First-principles data

Crystal & System & Theory & Remark & Result \\
\hline
Si-N cleavage reaction in silicon nitride wet etching by aqueous HF$_{2}$⁻ (model cluster Si(OH)$_{3}$-NH$_{2}$) & no added explicit water, 1 mol L⁻¹ etchant, alternative associative mechanism to the lowest-lying path found & r²SCAN-D4/SMD//B3LYP-D4 & this method missed its lab check; with so few waters the barrier may be far off; ωB97M-V's Si-N barriers are far below those from measured etch rates & overall free-energy barrier ΔG‡ (25 °C, largest climb from the reactants or any earlier minimum) 53.2 kJ/mol \\
oxidation of the Si-Si linkage in Si(SiH$_{3}$)(OH)$_{2}$-SiH$_{3}$ (a molecular model of silicon) in aqueous media with HOCl as the oxidant & +3 explicit H2O, 1 M etchant, 1-step oxidation & r²SCAN-D4/SMD//B3LYP-D4 & this method missed its lab check; only the oxidant's O transfer was searched, and its Cl transfer may be much faster & overall free-energy barrier ΔG‡ (25 °C, largest climb from the reactants or any earlier minimum) 54.1 kJ/mol; log10 of the reaction rate per bond in 1/s from the Eyring equation at 25 °C with 1 M etchant 3.3 \\
aqueous Si–N bond cleavage in Si(NH$_{2}$)$_{2}$F-NHSiH$_{3}$ (Si3N4 cluster model) by H2O with the assistance of H$_{3}$PO$_{4}$ & explicit solvation by 3 further H2O, 1 mol dm⁻³ etchant, by an associative mechanism & ωB97M-V/C-PCM//B3LYP-D4 & this method missed its lab check; probably overstates the barrier, as another protonated group would leave first; another of the molecules may react from a side branch more easily; ωB97M-V's Si-N barriers are far below those from measured etch rates & overall free-energy barrier ΔG‡ (25 °C, largest climb from the reactants or any earlier minimum) 64.8 kJ/mol; log10 of the reaction rate per bond in 1/s from the Eyring equation at 25 °C with 1 M etchant 1.4 \\
aqueous cleavage of the Si-O bond of SiF-O at a corner of the prism Si$_{6}$O$_{9}$, on the edge between its two triangles, whose other corners bear H (a cluster model of SiO$_{2}$) by HF & 1 M etchant, 3 more waters treated explicitly, associative channel, distinct from the lowest-lying path found & ωB97M-V/SMD//B3LYP-D4 & this method missed its lab check & overall free-energy barrier ΔG‡ (25 °C, largest climb from the reactants or any earlier minimum) 54.8 kJ/mol \\